First-principles data

Formula  Symmetry  Theory  Remark  ω$_{max}$(Γ) [1/cm]
MgTaO3  Cmcm  SevenNet-0 (machine-learned potential)  without LO-TO splitting  835
Al1 Cu1 In4 Te8  P$\bar{4}$2m  PET-OMat-S (machine-learned potential)  without LO-TO splitting  302
Hf1 O1 Ti3  Pm$\bar{3}$m  SevenNet-0 (machine-learned potential)  without LO-TO splitting  211
C$_{18}$H$_{10}$Cl$_2$  P$\bar{1}$  r2SCAN+D3(BJ)  without LO-TO splitting  3207